DFT (r2SCAN) predicts that tetragonal YPd8Pt4 (I4/mmm) has a unscreened plasma energy of free electrons of 4.08 eV, a least unscreened plasma energy over polarisations of 3.53 eV, a lowest plasmon of 8.09 eV, a plasmonic quality −ε1/ε2 at 633 nm of 0.49, a sunlight absorbed by an opaque piece of 30 % and a daylight through a 10 nm film of 24 %.

DFT (r2SCAN) predicts that Heusler Ru2TiAl (Fm-3m) has a unscreened plasma energy of free electrons of 4.85 eV, a lowest plasmon of 8.17 eV, a sunlight absorbed by an opaque piece of 48 %, a daylight through a 10 nm film of 19 % and a mean interband ε2 from 800 to 2500 nm of 12.

DFT (r2SCAN) predicts that Ca3YGa4 (P4/mmm) has a unscreened plasma energy of free electrons of 5.26 eV, a least unscreened plasma energy over polarisations of 5.07 eV, a lowest plasmon of 11.55 eV, a plasmonic quality −ε1/ε2 at 633 nm of 0.17, a sunlight absorbed by an opaque piece of 36 % and a daylight through a 10 nm film of 23 %.

DFT (r2SCAN) predicts that rhombohedral Zr2MoAl3 (R-3m) has a unscreened plasma energy of free electrons of 3.58 eV, a least unscreened plasma energy over polarisations of 3.00 eV, a lowest plasmon of 16.95 eV, a plasmonic quality −ε1/ε2 at 633 nm of 0.07, a sunlight absorbed by an opaque piece of 42 % and a daylight through a 10 nm film of 26 %.

DFT (r2SCAN) gives Ti2CuAl (P4/mmm) a unscreened plasma energy of free electrons of 4.59 eV, a least unscreened plasma energy over polarisations of 3.45 eV, a lowest plasmon of 16.03 eV, a sunlight absorbed by an opaque piece of 43 %, a daylight through a 10 nm film of 29 % and a width of hyperbolic range of 0.00 eV.

DFT (r2SCAN) predicts that tetragonal Ba2Pt3AuIn4 (P-4m2) has a unscreened plasma energy of free electrons of 4.02 eV, a least unscreened plasma energy over polarisations of 3.08 eV, a lowest plasmon of 10.25 eV, a plasmonic quality −ε1/ε2 at 633 nm of 0.54, a sunlight absorbed by an opaque piece of 37 % and a daylight through a 10 nm film of 33 %.

DFT (r2SCAN) predicts that tetragonal ordered Sr2Mg0.5Zn0.5 (P4/mmm) has a unscreened plasma energy of free electrons of 3.42 eV, a least unscreened plasma energy over polarisations of 3.17 eV, a lowest plasmon of 8.74 eV, a plasmonic quality −ε1/ε2 at 633 nm of 1.4, a sunlight absorbed by an opaque piece of 33 % and a daylight through a 10 nm film of 60 %.

DFT (r2SCAN) predicts that tetragonal Ba2Pt4InGe3 (P-4m2) has a unscreened plasma energy of free electrons of 4.11 eV, a least unscreened plasma energy over polarisations of 3.38 eV, a lowest plasmon of 12.38 eV, a plasmonic quality −ε1/ε2 at 633 nm of 0.27, a sunlight absorbed by an opaque piece of 39 % and a daylight through a 10 nm film of 30 %.